Calculated properties

SnF4 adsorbed on bare Cu(111), coverage 1.14 per nm², intact
functional: vdW-DF2
remark: partly dissociated, with a bond stretched by over 18%
shortest adsorbate–surface F–Cu distance: 2.04 Å